Computed values

AlCW₂ (P6₃/mmc) by PET-MAD-S 1.6 (machine-learned potential) => second-order elastic constant C44 120.4 GPa, Poisson's ratio (Voigt–Reuss–Hill average) 0.283, polycrystalline longitudinal sound velocity 4.926 km s⁻¹, polycrystalline shear wave velocity 2.709 km s⁻¹, θD from the mean sound velocity 379.9 K
BaCu₂Ge (P6₃/mmc) by SevenNet-l3i5 (machine-learned potential) => second-order elastic constant C44 9.55 GPa, Poisson's ratio (Voigt–Reuss–Hill average) 0.336, polycrystalline longitudinal sound velocity 3.592 km s⁻¹, polycrystalline shear wave velocity 1.785 km s⁻¹, θD from the mean sound velocity 211.5 K
Al₃Mg (I4/mmm), keeping the VAl₃ lattice by PET-OMat-S (machine-learned potential) => second-order elastic constant C44 50.05 GPa, Poisson's ratio (Voigt–Reuss–Hill average) 0.324, polycrystalline longitudinal sound velocity 8.233 km s⁻¹, polycrystalline shear wave velocity 4.206 km s⁻¹, θD from the mean sound velocity 572.5 K
ZnBi2Te (R3m), on the lattice of ZnSb2Te by BEEF-vdW => second-order elastic constant C44 10.01 GPa, Poisson's ratio (Voigt–Reuss–Hill average) 0.335
HgInPS (R3m) by PET-OMat-S (machine-learned potential) => second-order elastic constant C44 21.76 GPa, Poisson's ratio (Voigt–Reuss–Hill average) 0.299, polycrystalline longitudinal sound velocity 3.789 km s⁻¹, polycrystalline shear wave velocity 2.029 km s⁻¹, θD from the mean sound velocity 225.8 K
Br₆In₂NaY (R3) by PET-OMat-S (machine-learned potential) => second-order elastic constant C44 6.69 GPa, Poisson's ratio (Voigt–Reuss–Hill average) 0.328, polycrystalline longitudinal sound velocity 2.353 km s⁻¹, polycrystalline shear wave velocity 1.190 km s⁻¹, θD from the mean sound velocity 120.0 K
Pt4Si (P4/nmm) by MACE-MPA-0 (machine-learned potential) => second-order elastic constant C44 57.01 GPa, Poisson's ratio (Voigt–Reuss–Hill average) 0.373, polycrystalline longitudinal sound velocity 4.169 km s⁻¹, polycrystalline shear wave velocity 1.877 km s⁻¹, θD from the mean sound velocity 252.0 K
Cd₂Co₃ (P4/mmm) by SevenNet-0 (machine-learned potential) (remark: doubtful: it relaxed to a cell whose proportions differ from the given one's by over 8%) => second-order elastic constant C44 57.19 GPa, Poisson's ratio (Voigt–Reuss–Hill average) 0.327, polycrystalline longitudinal sound velocity 4.378 km s⁻¹, polycrystalline shear wave velocity 2.221 km s⁻¹, θD from the mean sound velocity 302.6 K
CoNbRu (P6₃/mmc) by SevenNet-l3i5 (machine-learned potential) => second-order elastic constant C44 2.22 GPa, Poisson's ratio (Voigt–Reuss–Hill average) 0.468, polycrystalline longitudinal sound velocity 4.955 km s⁻¹, polycrystalline shear wave velocity 1.213 km s⁻¹, θD from the mean sound velocity 171.0 K
B₃InP₄ (P4̄m2) by MACE-MPA-0 (machine-learned potential) => second-order elastic constant C44 33.39 GPa, Poisson's ratio (Voigt–Reuss–Hill average) 0.329, empirical Vickers hardness estimate 6.268 GPa, polycrystalline longitudinal sound velocity 6.456 km s⁻¹, polycrystalline shear wave velocity 3.258 km s⁻¹, θD from the mean sound velocity 447.1 K
As₂Cs₅Rb (P3m1) by r²SCAN => second-order elastic constant C44 2.67 GPa, Poisson's ratio (Voigt–Reuss–Hill average) 0.368, polycrystalline longitudinal sound velocity 1.987 km s⁻¹, polycrystalline shear wave velocity 0.908 km s⁻¹, θD from the mean sound velocity 83.66 K
Cd₂SeTe₃Zn₂ (P4̄m2) by Stillinger-Weber (force field) => second-order elastic constant C44 28.41 GPa, Poisson's ratio (Voigt–Reuss–Hill average) 0.309, polycrystalline longitudinal sound velocity 3.790 km s⁻¹, polycrystalline shear wave velocity 1.994 km s⁻¹, θD from the mean sound velocity 214.7 K
Co₄Ge₆Ta (I4̄2m) by PET-OMat-S (machine-learned potential) => second-order elastic constant C44 54.54 GPa, Poisson's ratio (Voigt–Reuss–Hill average) 0.300, polycrystalline longitudinal sound velocity 5.127 km s⁻¹, polycrystalline shear wave velocity 2.740 km s⁻¹, θD from the mean sound velocity 370.8 K
WRhNi2 (I4/mmm) by PET-OMat-S (machine-learned potential) => second-order elastic constant C44 144.3 GPa, Poisson's ratio (Voigt–Reuss–Hill average) 0.322, polycrystalline longitudinal sound velocity 5.355 km s⁻¹, polycrystalline shear wave velocity 2.746 km s⁻¹, θD from the mean sound velocity 391.3 K
ClO₄Sb₂Y (P4/mmm) by SevenNet-l3i5 (machine-learned potential) => second-order elastic constant C44 17.58 GPa, Poisson's ratio (Voigt–Reuss–Hill average) 0.292, polycrystalline longitudinal sound velocity 4.706 km s⁻¹, polycrystalline shear wave velocity 2.550 km s⁻¹, θD from the mean sound velocity 336.2 K
CoIrNi₆ (P4/mmm) by MACE-MPA-0 (machine-learned potential) => second-order elastic constant C44 137.6 GPa, Poisson's ratio (Voigt–Reuss–Hill average) 0.306, polycrystalline longitudinal sound velocity 5.868 km s⁻¹, polycrystalline shear wave velocity 3.104 km s⁻¹, θD from the mean sound velocity 457.9 K